When the aqueous oxidation of the Si-Ge bond of SiH(GeH3)(OH)-GeH3 (a cluster model of SiGe) by H2O2 with NH3 (3 further explicit waters, etchant at 1 mol/L, its parts already together, multistep oxidation) is calculated with ωB97M-V/SMD//B3LYP-D4 (remark: this method missed its lab check; ωB97M-V's barriers for Ge and SiGe are far above those from measured etch rates), the gas-phase electronic energy term in the Gibbs free energy barrier ΔG‡ at 25 °C is -19.7 kJ mol⁻¹, the continuum solvation component of the Gibbs free energy barrier at 25 °C is 0.0 kJ mol⁻¹, the ΔZPE term of the free-energy barrier ΔG‡ at 25 °C is 7.9 kJ mol⁻¹, the thermal enthalpy term in the activation free energy at 25 °C is -1.4 kJ mol⁻¹ and the entropic contribution (−TΔS‡) to the Gibbs free energy of activation at 25 °C is 60.3 kJ mol⁻¹.